Crystal & Symmetry & Theory & Formation energy from the elements [eV atom⁻¹] \\
\hline
MgAg$_{2}$Sn & P4/mmm & DFT-r2SCAN & -0.08 \\
HfRhNiZn & I-4m2 & mBEEF & -0.67 \\